Computed values

Task: estimate the MACE-MPA-0 (machine-learned potential) result for MgCd3SeTe3 (Pm).
Answer: bulk modulus 35 GPa